{"formula": "H/GaN(0001), with the reaction site excluded from the H coverage", "case": "reaction In(CH3)3(g) + NH2* → NH(In(CH3)2)* + CH4(g) (exchange with a surface group; the two bonds swap partners) at a surface Ga atom, H coverage of 3/4 monolayer, adjacent Ga-H group, surface supercell of 1.05 nm²", "xc": "rev-vdW-DF2//r2SCAN+rVV10", "remark": "not checked against measurements; a higher saddle may lie on the way; the saddle covers only a later part of the step; the saddle covers only part of the step; the surface rearranged as it relaxed", "reverse activation barrier with an intermediate as starting state [eV]": 0.65}
{"formula": "(101) face of α-cristobalite (SiO2) bearing 4.9 single silanols (≡Si–OH) per square nanometre", "case": "reaction O-Zr(NEtMe)3* + N2H4 → O-Zr(NEtMe)2(NHNH2)* + HNEtMe (co-reactant's ligand exchange; following O-H* + Zr(NEtMe)4 → O-Zr(NEtMe)3* + HNEtMe; the grafted Zr is bonded to one O and one OH of the surface), 1.63 nm² supercell", "xc": "rev-vdW-DF2//r2SCAN+rVV10", "remark": "r2SCAN+rVV10 missed its lab check on barriers; a barrierless path may exist; a higher saddle may lie on the way; a lower path may exist; other bonds change too", "reverse barrier from the adsorbed products [eV]": 1.18}
{"formula": "β-Si3N4(0001) slab covered with 6.0 F/nm² and 6.0 NH/nm²", "case": "etch step (*N)2(*NH)SiF + HCl(g) → (*N)(*NH)SiClF + *NH (HCl breaking the Si-N back bond (to *N)), 1.50 nm² surface cell", "xc": "RPBE//r2SCAN+rVV10", "remark": "r2SCAN+rVV10 missed its lab check on barriers; a higher saddle may lie on the way; the saddle covers only a later part of the step; the saddle covers only part of the step", "backward activation energy E_a,b [eV]": 0.02}
{"formula": "near-interface As dangling-bond trap with Al, Ga and In back bonds (one of each) for Al2O3 on As-terminated In0.5Ga0.5As(001)", "case": "1.0 Å into the In0.5Ga0.5As from interface 2, the lower As-terminated (001) face of In0.5Ga0.5As against Al2O3, total charge -1, reaction: As-H + H in a bond of the channel → bare As + H2", "xc": "HISS", "remark": "one path at one site in one model; the bonds that change differ from those named; an end point may not be fully relaxed; the products have a lower arrangement; not checked against measurements", "energy of the transition state relative to the final state [eV]": 0.70, "energy of reaction (final minus initial state) [eV]": 0.50}
{"formula": "(2×1)-reconstructed Si(100) surface with each dimer atom capped by a single F", "case": "etch step (*Si)2SnF2 → the surface without it + SnF2(g) (SnF2 leaving; once the site has reacted with 1 F2; Sn in place of the reacting Si atom), 1.18 nm² surface cell", "xc": "HSE06-D3(BJ)//r2SCAN+rVV10", "remark": "r2SCAN+rVV10 missed its lab check on barriers; a higher saddle may lie on the way; the product is barely a minimum; the saddle covers only a later part of the step; the saddle covers only part of the step; the saddle may be that of another motion", "reverse barrier from the adsorbed products [eV]": 0.04}
{"formula": "Si0.5Ge0.5(100)-(2×1), with one F on each dimer atom", "case": "etch step (*Ge)(*Si)(*SiF)GeF + F(g) → (*Ge)(*Si)GeF2 + *SiF• (F• breaking the Ge-Si dimer bond, from the Ge side), at a site where one Ge atom starts bonded to F at 1.74, Si at 2.40, Si at 2.47, Ge at 2.44 Å, 1.22 nm² cell", "xc": "rev-vdW-DF2//r2SCAN+rVV10", "remark": "r2SCAN+rVV10 missed its lab check on barriers; a barrierless path may exist; a lower path may exist; any barrier to the etchant's arrival is left out; its electronic state is in doubt; one random arrangement of the alloy; semilocal DFT tends to lower or remove radicals' barriers; the saddle covers only a later part of the step; the saddle covers only part of the step", "activation barrier in the reverse direction [eV]": 0.31}
{"formula": "bare GaP(110) slab", "case": "etch step *GaCl2 + Cl2(g) → *GaCl2-Cl + Cl (on 1 P), where Cl is shared with Ga (Cl2 splitting its Cl-Cl bond; once the site has reacted with 2 Cl2), 1.25 nm² surface cell", "xc": "r2SCAN+rVV10", "remark": "not checked against measurements; a barrierless path may exist; a higher saddle may lie on the way; a lower path may exist; the molecule first splits at other atoms; the saddle covers only a later part of the step; the saddle covers only part of the step", "backward activation energy E_a,b [eV]": 0.04}
{"formula": "hydroxylated α-Al2O3(0001), with 15.3 bridging OH per nm²", "case": "reaction O-H* + Ga2Cl6 → O-Ga2Cl5* + HCl (first ligand exchange), 1.37 nm² cell", "xc": "rev-vdW-DF2//r2SCAN+rVV10", "remark": "r2SCAN+rVV10 missed its lab check on barriers; a barrierless path may exist; a higher saddle may lie on the way; other bonds change too", "reverse barrier from the adsorbed products [eV]": 0.54}
{"formula": "O vacancy near the Ge(001)/GeO2 boundary (model no. 2)", "case": "1.5 Å into the Ge from interface 1, total charge 0, reaction: Ge-Ge + H2 → Ge-H + H-Ge", "xc": "r2SCAN+rVV10", "remark": "one path at one site in one model; the products have a lower arrangement; not checked against measurements", "energy of the transition state relative to the final state [eV]": 1.27, "energy of reaction (final minus initial state) [eV]": 1.18}
{"formula": "a Ge dangling bond (backed by two Si and one Ge) near the interface of SiO2 on relaxed Si0.5Ge0.5(001)", "case": "1.4 Å into the Si0.5Ge0.5 from interface 1, total charge 0, reaction: Ge-Cl + H2O → Ge-OH + HCl", "xc": "RPBE", "remark": "one path at one site in one model; an end point may not be fully relaxed; the climb out of an intermediate well exceeds this barrier; more than one step, with one saddle converged; not checked against measurements", "energy of the transition state relative to the final state [eV]": 0.09}
{"formula": "F-Ge(110) surface with each top Ge atom singly terminated", "case": "etch step (*Ge)GeF3 + *Ge-F → *Ge + *Ge + GeF4(g) (GeF4 leaving, with a neighbour's F; once the site has reacted with 2 F2), 1.36 nm² surface cell", "xc": "r2SCAN+rVV10", "remark": "this method missed its lab check on barriers; may include the relief of strain in an etched pit; other bonds change too", "reverse barrier from the adsorbed products [eV]": 0.09}
{"formula": "chlorinated rutile TiO2(110), with 2.6 terminal Cl and 2.6 bridging Cl per nm²", "case": "etch step *TiCl2 + *O + HF(g) + H2O(g) → *TiCl2-F + *O-H + H2O(g), where F is shared with Ti (HF splitting its H-F bond over TiCl2 and O, with H2O as the proton's relay), at a site where one Ti atom starts bonded to O at 1.83, O at 1.84, O at 1.96, O at 2.01, Cl at 2.47, Cl at 2.50 Å, 1.15 nm² cell", "xc": "ωB97M-V//r2SCAN+rVV10", "remark": "not checked against measurements; a barrierless path may exist; a higher saddle may lie on the way; includes the strain of a crowded layer; other bonds change too; sensitive to the slab's thickness; the barrier may be largely the molecule's release from another site; the product isn't quite the equation's; the saddle covers only a later part of the step; the saddle covers only part of the step", "reverse barrier from the adsorbed products [eV]": 0.33}